First-principles data

r²SCAN gives Al,F-codoped t-HfO2 (P42/nmc) with 6.25% Al on the cation sublattice and 3.12% F on the anion sublattice (zero stress, one Hf30Al2O62F2 special quasirandom structure (SQS)) (remark: the same calculation in r2SCAN+rVV10 missed its lab check) an energy relative to the polar orthorhombic Pca2_1 phase of 39.3 meV per formula unit.
GGA-PBEsol predicts that antipolar o-ZrO2 (Pbca) with 6.25% of cation sites occupied by Al and 6.25% by Ta (zero stress, one Zr28Al2Ta2O64 special quasirandom structure (SQS)) (remark: not checked against measurements) has an energy relative to the polar orthorhombic Pca2_1 phase of 7.4 meV per formula unit.
DFT-LDA predicts that Al-Ta co-doped m-ZrO2 (P21/c), 12.5 cat% Al and 12.5 cat% Ta (zero stress, one Zr24Al4Ta4O64 special quasirandom structure (SQS)) (remark: not checked against measurements) has an energy relative to the polar orthorhombic Pca2_1 phase of -52.2 meV per formula unit.
r²SCAN+rVV10 predicts that orthorhombic Hf0.5Zr0.5O2 (Pbcn, nonpolar) doped with 12.5 cation% Nb and 6.25 anion% N (zero stress, one Hf14Zr14Nb4O60N4 special quasirandom structure (SQS)) (remark: not checked against measurements) has an energy relative to the polar orthorhombic Pca2_1 phase of 71.7 meV per formula unit.
r²SCAN+rVV10 gives vacancy-compensated B-doped HfO2 in the antipolar Pbca structure, 12.5% B on cation sites, 3.12% V_O on O sites (zero stress, one Hf28B4O62 special quasirandom structure (SQS)) (remark: not checked against measurements) an energy relative to the polar orthorhombic Pca2_1 phase of -13.1 meV per formula unit.
r²SCAN+rVV10 predicts that vacancy-compensated Sr-doped HfO2 in the antipolar Pbca structure, 6.25% Sr on cation sites, 3.12% V_O on O sites (zero stress, one Hf30Sr2O62 special quasirandom structure (SQS)) (remark: not checked against measurements) has an energy relative to the polar orthorhombic Pca2_1 phase of -25.4 meV per formula unit.
r²SCAN+rVV10 gives Gd-Ta co-doped m-Hf0.5Zr0.5O2 (P21/c), 6.25 cat% Gd and 6.25 cat% Ta (zero stress, one Hf14Zr14Gd2Ta2O64 special quasirandom structure (SQS)) (remark: not checked against measurements) an energy relative to the polar orthorhombic Pca2_1 phase of -29.7 meV per formula unit.
HSE06 on r²SCAN+rVV10 geometries predicts that tetragonal Hf0.5Zr0.5O2 in P42/nmc with Al at 12.5% and Ge at 6.25% of the cation sites and O vacancies at 3.12% of the O sites for charge neutrality (zero stress, one Hf13Zr13Al4Ge2O62 special quasirandom structure (SQS)) (remark: the same calculation in r2SCAN+rVV10 missed its lab check; the polar phase is strongly distorted; the tetragonal cell is distorted, and is tetragonal only on average) has an energy relative to the polar orthorhombic Pca2_1 phase of -80.9 meV per formula unit.
HSE06 on r²SCAN+rVV10 geometries predicts that Hf0.5Zr0.5O2:La,Ge (antipolar Pbca, La = 12.5% of cations, Ge = 6.25% of cations, compensating V_O = 3.12% of O sites) (zero stress, one Hf13Zr13La4Ge2O62 special quasirandom structure (SQS)) (remark: not checked against measurements) has an energy relative to the polar orthorhombic Pca2_1 phase of 12.3 meV per formula unit.
DFT-LDA predicts that the tetragonal polymorph of Hf0.5Zr0.5O2 (P42/nmc) with 12.5% of its cation sites taken by Sc and 12.5% by Ta (zero stress, one Hf12Zr12Sc4Ta4O64 special quasirandom structure (SQS)) (remark: the same calculation in r2SCAN+rVV10 missed its lab check) has an energy relative to the polar orthorhombic Pca2_1 phase of 45.6 meV per formula unit.
r²SCAN+rVV10 predicts that monoclinic (P21/c) ZrO2 with Ga on 12.5% of the cation sites and Ta on 12.5% of the cation sites (stress-free, one quasi-random Zr24Ga4Ta4O64 cell) (remark: not checked against measurements) has an energy relative to the polar orthorhombic Pca2_1 phase of -36.1 meV per formula unit.
GGA-PBEsol predicts that monoclinic P21/c Hf0.5Zr0.5O2 with 9.38% cation-site Sr doping and 4.69% of O sites vacant for charge compensation (zero stress, one Zr15Hf14Sr3O61 special quasirandom structure (SQS)) (remark: not checked against measurements) has an energy relative to the polar orthorhombic Pca2_1 phase of -28.1 meV per formula unit.
HSE06 on r²SCAN+rVV10 geometries predicts that ZrO2:La,Ga (antipolar Pbca, La = 6.25% of cations, Ga = 6.25% of cations, compensating V_O = 3.12% of O sites) (zero stress, one Zr28La2Ga2O62 special quasirandom structure (SQS)) (remark: not checked against measurements; the polar phase is strongly distorted) has an energy relative to the polar orthorhombic Pca2_1 phase of 8.5 meV per formula unit.
DFT-LDA gives ZrO2:Al,Ge (antipolar Pbca, Al = 12.5% of cations, Ge = 6.25% of cations, compensating V_O = 3.12% of O sites) (zero stress, one Zr26Al4Ge2O62 special quasirandom structure (SQS)) (remark: not checked against measurements; the polar phase is strongly distorted) an energy relative to the polar orthorhombic Pca2_1 phase of -15.7 meV per formula unit.
r²SCAN+rVV10 predicts that antipolar orthorhombic (Pbca) HfO2 with Sn on 3.12% of the cation sites (stress-free, one quasi-random Hf31SnO64 cell) (remark: not checked against measurements) has an energy relative to the polar orthorhombic Pca2_1 phase of -19.1 meV per formula unit.
DFT-LDA gives Sc-Ta co-doped m-HfO2 (P21/c), 6.25 cat% Sc and 6.25 cat% Ta (zero stress, one Hf28Sc2Ta2O64 special quasirandom structure (SQS)) (remark: not checked against measurements) an energy relative to the polar orthorhombic Pca2_1 phase of -50.5 meV per formula unit.
r²SCAN gives tetragonal ZrO2 in P42/nmc with La at 6.25% and Ti at 3.12% of the cation sites and O vacancies at 1.56% of the O sites for charge neutrality (zero stress, one Zr29La2TiO63 special quasirandom structure (SQS)) (remark: the same calculation in r2SCAN+rVV10 missed its lab check) an energy relative to the polar orthorhombic Pca2_1 phase of -8.9 meV per formula unit.
r²SCAN+rVV10 gives the tetragonal P42/nmc phase of Hf0.25Zr0.75O2 with 3.12% of the O sublattice left vacant without charge compensation (zero stress, one Zr24Hf8O62 special quasirandom structure (SQS)) (remark: this method missed its lab check) an energy relative to the polar orthorhombic Pca2_1 phase of 31.3 meV per formula unit.
r²SCAN predicts that vacancy-compensated Nd-doped ZrO2 in the antipolar Pbca structure, 6.25% Nd on cation sites, 1.56% V_O on O sites (zero stress, one Zr30Nd2O63 special quasirandom structure (SQS)) (remark: not checked against measurements) has an energy relative to the polar orthorhombic Pca2_1 phase of -3.5 meV per formula unit.
HSE06 on r²SCAN+rVV10 geometries predicts that antipolar o-ZrO2 (Pbca) with 6.25% of cation sites occupied by In and 6.25% by Nb (zero stress, one Zr28In2Nb2O64 special quasirandom structure (SQS)) (remark: not checked against measurements) has an energy relative to the polar orthorhombic Pca2_1 phase of -3.6 meV per formula unit.
HSE06 on r²SCAN+rVV10 geometries predicts that the tetragonal polymorph of HfO2 (P42/nmc) with 3.12% of its cation sites taken by Sc and 3.12% by Ta (zero stress, one Hf30ScTaO64 special quasirandom structure (SQS)) (remark: the same calculation in r2SCAN+rVV10 missed its lab check) has an energy relative to the polar orthorhombic Pca2_1 phase of 73.8 meV per formula unit.
HSE06 on r²SCAN+rVV10 geometries predicts that Ge-substituted Hf0.5Zr0.5O2 with the tetragonal P42/nmc structure and an Ge cation fraction of 3.12% (zero stress, one Zr16Hf15GeO64 special quasirandom structure (SQS)) (remark: the same calculation in r2SCAN+rVV10 missed its lab check) has an energy relative to the polar orthorhombic Pca2_1 phase of 22.5 meV per formula unit.
r²SCAN+rVV10 predicts that Al-Ta co-doped m-HfO2 (P21/c), 12.5 cat% Al and 12.5 cat% Ta (zero stress, one Hf24Al4Ta4O64 special quasirandom structure (SQS)) (remark: not checked against measurements) has an energy relative to the polar orthorhombic Pca2_1 phase of -56.0 meV per formula unit.
GGA-PBEsol predicts that monoclinic (P21/c) Hf0.5Zr0.5O2 with Sc on 18.8% of the cation sites and compensating vacancies on 4.69% of the O sites (stress-free, one quasi-random Hf13Zr13Sc6O61 cell) (remark: not checked against measurements; the polar phase is strongly distorted; a more distorted form of the stress-free polar phase is lower) has an energy relative to the polar orthorhombic Pca2_1 phase of -49.9 meV per formula unit.